transition-state theory on PBE0-D3(BJ) run on the gas-phase reaction Bi(NMe2)3 → BiH(NMe2)2 + MeN=CH2 (remark: not checked against measurements) finished: log10 of the first-order rate coefficient at the high-pressure limit, in s⁻¹, at 200 °C = -7.7, log10 of the first-order rate coefficient at the high-pressure limit, in s⁻¹, at 300 °C = -4.0, log10 of the first-order rate coefficient at the high-pressure limit, in s⁻¹, at 400 °C = -1.4
r2SCAN+rVV10 run on clean RuAl(110), surface Ru atom (bonded to H, 6 Al and 4 Ru, and to C and In of the adsorbate; 0.2 Å above the adsorbate-free surface's top heavy atom; one of 2 alike) beside intact adsorbed InMe3, surface coverage 1.00 nm⁻² (remark: at best metastable, as a reacted form is lower) finished: Ru-H bond distance = 2.06 Å, smallest bond length d(Ru–Al) = 2.56 Å, distance from Ru to its farthest bonded Al neighbor = 2.73 Å, smallest bond length d(Ru–Ru) = 3.03 Å, longest Ru–Ru bond = 3.16 Å, bond length between surface Ru and adsorbate C = 2.46 Å
PBE0-D3(BJ)/SMD//B3LYP-D4 run on aqueous acid attack by H3O⁺ on cluster-modeled low-k organosilicate (Si(CH3)2(OH)-OSiH3) with hydrolytic Si-O bond rupture, with 3 extra explicit water molecules and 1 M etchant, via an associative route (remark: this method missed its lab check; the change with temperature is unreliable; probably too high, as the hydronium must stay beside the bond) finished: log10 of the Eyring rate constant per bond (s⁻¹) at 80 °C and 1 M etchant = -4.1, log10 of the Eyring rate constant per bond (s⁻¹) at 160 °C and 1 M etchant = -2.8
LAK on r2SCAN geometries run on amorphous Ga2O3, Ga atom (bonded to 5 O; 3.68 Å from the defect) at an O vacancy (charge 0; the missing O was bonded to 3 Ga; nearest metals Ga at 1.5 Å, Ga at 1.6 Å, Ga at 2.5 Å, Ga at 3.3 Å and Ga at 3.3 Å) (remark: such values missed their lab check; a learned potential made the glass) finished: nuclear quadrupole coupling constant C_Q of ⁷¹Ga = -20.9 MHz
RPBE//rev-vdW-DF2 run on surface reaction TaNF2(ads) + H(ads) → TaNF(ads) + HF(ads) on N-terminated ε-TaN(10-11) (remark: the saddle is only one stage's, and another may be higher; freeing the products takes more than this barrier; DFT didn't follow the whole path; a reactant or product has no intact minimum) finished: E_a relative to separately adsorbed reactants = 2.79 eV
HSE06 on r2SCAN+rVV10 geometries run on a bilayer of MoSSe (Se-Mo-S from the bottom) on MoSSe (S-Mo-Se from the bottom) in AbA CbC stacking, sites lettered from the bottom, anions in capitals (remark: not checked against measurements) finished: calculated energy band gap = 1.90 eV
DD-PBE0 run on chlorine-on-oxygen substitutional defect in amorphous indium-gallium-zinc oxide (In:Ga:Zn molar ratio of 2:3:1), O site with nearest neighbors before doping at 1.88 and 2.02 Å (Ga), 2.12 Å (Zn) and 2.22 Å (In), E_C − E_F = 0, energies referred to ½Cl2 and ½O2 (remark: a learned potential made the glass; not checked against measurements; one site in one model) finished: formation energy at charge +1 = 3.05 eV, formation energy at charge -1 = 3.40 eV
ωB97M-V/SMD//B3LYP-D4 run on fifth transition state in the aqueous cleavage of the Si-N bond of Si(NH2)3-NHSi(OH)3 (a cluster model of silicon nitride) by water, 3 further explicit waters, in pure water, associative path; at this point: Si-N breaks finished: Si-N Wiberg bond order (bond to the leaving group) = 0.12, charge of the central Si in Knizia's intrinsic atomic orbital scheme = 1.76 e, IAO partial charge of the leaving nitrogen atom = -1.03 e
r2SCAN+rVV10 run on initially bare amorphous HfO2, after replacing 5.0 O per nm² by 2 Cl each, 1.20 nm² cell (remark: a rebuilt layer, which a real surface needn't reach; one patch of a glass that a learned potential made) finished: avg. Bader partial charge, added Cl on 2 Hf = -0.68 e, mean Cl-Hf bond distance for added Cl coordinated to 2 Hf = 2.609 Å
transition-state theory on rev-vdW-DF2//r2SCAN+rVV10 run on bare ruthenium(0001), reaction RuO4 → RuO3* + O* at a full inhibitor layer of butylamine (bound by BuNH2 → C4H10N* + ½ H2; 2.5 per nm²), 1.57 nm² supercell, gas pressure 10 Pa (remark: not checked against measurements; from a constrained structure, not a true saddle; its electronic state is in doubt; the product can fall back, so it assumes a further step that takes 1 s; with estimated vibrations) finished: log10(net TOF / s⁻¹) at 150 °C, without competing reactions = -2.3, log10(net TOF / s⁻¹) at 250 °C, without competing reactions = -1.8, log10(net TOF / s⁻¹) at 350 °C, without competing reactions = -1.4
ωB97M-V//ωB97X-D3(BJ) run on the gas-phase dissociation SnHF → SnF + H (remark: not checked against measurements) finished: bond strength (BDE, 0 K) = 2.54 eV
ωB97M-V/SMD//B3LYP-D4 with 12 explicit outer waters run on dissociation of aqueous [NiF2(H2O)4] into H⁺ and [NiF2(OH)(H2O)3]⁻ (remark: this method missed its lab check; the method's mean absolute error on like measurements is 1.6 log units) finished: ionisation constant pKa at 25 °C = 10.6, standard reaction free energy ΔG° at 25 °C = 60.5 kJ mol⁻¹
PBEsol run on cubic diamond (C), Na_i defect, net charge +1 e (remark: from a small supercell, whose images affect the defect strongly) finished: isotropic on-site force constant of Na = 54.1 eV/Å²
harmonic transition-state theory on RPBE//rev-vdW-DF2 run on elementary step SiH3I* → SiH3* + I* at the Si/Ti-terminated (0001) surface of Ti5Si3 (remark: its magnetic state may differ from rev-vdW-DF2's; the program warned about an electronic state; it probably has a faster way to split) finished: lg(k_rev/s⁻¹) at 300 °C, site-normalised, unit coverages = -3.2, log10 of the reactive sticking probability at 300 °C = 0.0
r2SCAN (VASP) run on GaP (F-43m), Mg on Ga's site at the antiphase boundary on (110), after sliding sideways from the ideal structure, charge -1 (remark: not checked against measurements; the reference site may not be converged) finished: E_seg at the site nearest the fault plane, negative for binding = 0.638 eV, E_seg at the most stable site near the fault, negative for binding = -0.144 eV
r2SCAN run on undercoordinated Si site (one dangling bond, three bonds to Si) occupied by B instead of Si near the interface between a film of HfO2 and its Si(001) substrate, d = 0.6 Å into Si, interface 1: upper Si(001)/HfO2 (remark: one site in one model; not checked against measurements) finished: passivation reaction energy (negative if exothermic) exchanging atoms with α-rhombohedral B and Si (Fermi level at mid-gap of Si) = 0.63 eV
r2SCAN ΔSCF run on alpha-quartz SiO2 (P3221), Zr on Si's site next to interstitial F, charge -1, atom: O with 1 Si at 1.58 Å and 1 Zr at 1.99 Å, 2.0 Å from the defect (remark: such values missed their lab check) finished: ΔE_B(O 1s) relative to the perfect crystal = -2.63 eV, O 1s initial-state CLS vs. defect-free bulk = -2.05 eV, ΔE_B(O 1s) due to final-state effects (vs. the pristine host) = -0.58 eV
HISS run on nitrogen-on-oxygen substitutional defect in amorphous indium-gallium-zinc oxide (In:Ga:Zn molar ratio of 5:1:3), O site, original bond lengths 1.99 Å (Zn), 2.05 Å (In), 2.09 Å (In) (remark: a learned potential made the glass; not checked against measurements, and a related check on crystals missed; one site in one model) finished: E_c − ε(+/-) = 0.95 eV, ε(+/-) − E_v = 2.10 eV
HSE06 on r2SCAN geometries run on single Ru impurity atom in H-free SiOC glass with 9% C, defect charge +3, E_F at mid-gap, mean over cells (lowest-energy site in each) (remark: not checked against measurements; the glass is a bond-switching model) finished: E_sol (ref. free Ru atom) = 3.03 eV
PBE0-D3(BJ) run on gas-phase reaction Ru(MeCp)(dmpd) + NH3 → Ru(MeCp)(NH2) + Hdmpd, dmpd: 2,4-dimethylpentadienyl finished: absolute value of the TS imaginary frequency = 956 1/cm, N···H separation in the TS structure for the bond undergoing scission = 1.439 Å, Ru···C separation in the TS structure for the bond undergoing scission = 3.454 Å, C···H separation in the TS structure for the nascent bond = 1.275 Å, Ru···N separation in the TS structure for the nascent bond = 2.068 Å
harmonic transition-state theory on r2SCAN+rVV10//rev-vdW-DF2 run on dissociation of Mo(H2O)N* into MoN* and H2O* on Mo/N-terminated β-Mo2N(001) (remark: the same calculation in rev-vdW-DF2 missed its lab check on barriers) finished: 200 °C forward rate constant, log10(k/s⁻¹) = 5.8, 300 °C forward rate constant, log10(k/s⁻¹) = 7.0, 400 °C forward rate constant, log10(k/s⁻¹) = 7.8, lg(k_rev/s⁻¹) at 300 °C, site-normalised, unit coverages = 10.4
r2SCAN+rVV10 run on surface-fluorinated bixbyite Y2O3(111) (3.1 F_br/nm²), surface Y atom (bonded to 3 O and 3 F; 1.3 Å below the surface's top heavy atom) finished: Y-O bond distance = 2.19 Å, Y-F bond distance = 2.33 Å
r2SCAN+SOC run on Ga7Co2Mg3 (C2/c), geometry optimized at the r²SCAN level, axis convention a < c < b finished: Fermi velocity averaged over the Fermi surface = 4.33 ×10⁵ m/s
r2SCAN+rVV10//rev-vdW-DF2 run on Ir(PF3)4 adsorbate on IrSi(011) with Si termination, indexed with axes b < a < c (remark: the same calculation in rev-vdW-DF2 missed its lab check; some starts fell apart, so it may be short-lived) finished: formation energy relative to Ir(s), HF(g), PH3(g) and H2(g) = -10.08 eV